Computed values

Calculations on BaCu2O4 (I4_1/a) (gap: HSE06, wavelength: 365, period: 100, width: 30, height: 150) with Meep, on r2SCAN with the gap of HSE06 yield a wire-grid extinction ratio at 365 nm of 15.3 dB and a wire-grid transmittance at 365 nm of 74 %.
Calculations on Sc2Ru3In (P-3m1) with Meep, on r2SCAN yield a wire-grid extinction ratio at 365 nm of 39.6 dB and a wire-grid transmittance at 365 nm of 62 %.
Calculations on CuLiO2 (R-3m) with Meep, on r2SCAN+U with the gap of HSE06 yield a wire-grid extinction ratio at 365 nm of 42.9 dB and a wire-grid transmittance at 365 nm of 59 %.
With Meep, on r2SCAN, we obtain for NbNi2Zn (Fm-3m) (gap: HSE06, wavelength: 365, period: 100, width: 30, height: 150) a wire-grid extinction ratio at 365 nm of 43.5 dB and a wire-grid transmittance at 365 nm of 63 %.
With Meep, on r2SCAN, we obtain for TaRe2B (Pnma) a wire-grid extinction ratio at 365 nm of 45.5 dB and a wire-grid transmittance at 365 nm of 61 %.
Calculations on YAlGe (Cmcm) with Meep, on r2SCAN yield a wire-grid extinction ratio at 365 nm of 35.9 dB and a wire-grid transmittance at 365 nm of 66 %.
With Meep, on r2SCAN, we obtain for C12Mo4Re3W5 (P-6) a wire-grid extinction ratio at 365 nm of 57.8 dB and a wire-grid transmittance at 365 nm of 58 %.
Calculations on BDy2PbY (P4/mmm) with Meep, on r2SCAN yield a wire-grid extinction ratio at 365 nm of 40.1 dB and a wire-grid transmittance at 365 nm of 64 %.
With Meep, on r2SCAN, we obtain for Ca3Ge4La (Pmm2) a wire-grid extinction ratio at 365 nm of 34.3 dB and a wire-grid transmittance at 365 nm of 65 %.
With Meep, on PBEsol, we obtain for MoAlSi (P3112) (gap: HSE06, wavelength: 365, period: 100, width: 30, height: 150) a wire-grid extinction ratio at 365 nm of 64.7 dB and a wire-grid transmittance at 365 nm of 58 %.
With Meep, on PBEsol, we obtain for Al14Ge2La6Sb19Sn18 (P-3m1) (gap: HSE06, wavelength: 365, period: 100, width: 30, height: 150) a wire-grid extinction ratio at 365 nm of 43.2 dB and a wire-grid transmittance at 365 nm of 63 %.
Calculations on Ba2AuSb (Fm-3m) with Meep, on r2SCAN with the gap of HSE06 yield a wire-grid extinction ratio at 365 nm of 23.2 dB and a wire-grid transmittance at 365 nm of 66 %.
Calculations on half-Heusler BiCoHf (F-43m) (gap: own, wavelength: 365, period: 100, width: 30, height: 150) with Meep, on r2SCAN+rVV10 yield a wire-grid extinction ratio at 365 nm of 45.9 dB and a wire-grid transmittance at 365 nm of 61 %.
With Meep, on r2SCAN with the gap of HSE06, we obtain for Sc3HfRh4SbTe3 (P-42m) a wire-grid extinction ratio at 365 nm of 41.9 dB and a wire-grid transmittance at 365 nm of 62 %.
With Meep, on r2SCAN+rVV10, we obtain for AgIr2Te4 (P-3m1) a wire-grid extinction ratio at 365 nm of 23.0 dB and a wire-grid transmittance at 365 nm of 65 %.
With Meep, on r2SCAN+rVV10 with the gap of HSE06, we obtain for Ru5Te12Zn2 (Pmn2_1) (gap: HSE06, wavelength: 365, period: 100, width: 30, height: 150) a wire-grid extinction ratio at 365 nm of 56.2 dB and a wire-grid transmittance at 365 nm of 57 %.